Computed values

When the reaction Sr(NH2)* + F* + NH3(g) → Sr(NH2)2* + HF(g) at a top Sr atom (originally bonded to 7 F) on (111) surface of SrF2 (periodic surface cell, 1.29 nm² in area) is calculated with r2SCAN+rVV10 (remark: not checked against measurements), the energy of reaction for ligand uptake is 2.02 eV.

We ran ωB97M-V//r2SCAN+rVV10 on the reaction Zr(NH2)2* + F* + NH3(g) → Zr(NH2)3* + HF(g) at the added Zr atom (originally bonded to 6 F) on β-ZrF4(100) with one additional formula unit of ZrF4 (periodic surface cell, 1.54 nm² in area) (remark: not checked against measurements; a state may be metastable) and found that its energy of reaction for ligand uptake is 0.83 eV.